At the LAK on r2SCAN geometries level, a Ga atom (neighbours O at 1.90, 1.91, 1.93 and 1.94 Å; H at 1.71 Å; nearest metal Ga at 2.84 Å; 1.71 Å from the defect) at an O vacancy with one H 2.9 Å away (charge -1; as H on metal; the missing O was bonded to 4 Ga; the metals nearest to the vacant site are Ga at 1.4 Å, Ga at 1.5 Å, Ga at 2.4 Å, Ga at 3.5 Å and Ga at 3.8 Å) in indium gallium oxide (amorphous, 1 In per 5 Ga) (remark: such values missed their lab check; a learned potential made the glass; metals trap two of the electrons, and in HSE06 such forms are almost never as stable as charge +1; the sign means little, as η is near 1) shows a ⁷¹Ga quadrupolar coupling constant C_Q of -16.8 MHz and an EFG tensor asymmetry of 0.91.
At the HSE06 on r2SCAN geometries level, a Ga atom (neighbours O at 1.79, 1.82 and 1.84 Å; H at 1.63 Å; nearest metal In at 3.06 Å; 1.63 Å from the defect) at interstitial H (charge -1; as H on metal; nearest metals Ga at 1.6 Å, In at 1.9 Å, Ga at 2.9 Å, Ga at 3.3 Å and In at 3.6 Å) in indium gallium oxide (amorphous, 1 In per 2 Ga) (remark: such values missed their lab check; a learned potential made the glass; usually not the lowest form at this charge) shows a ⁷¹Ga quadrupolar coupling constant C_Q of 16.6 MHz and an EFG tensor asymmetry of 0.26.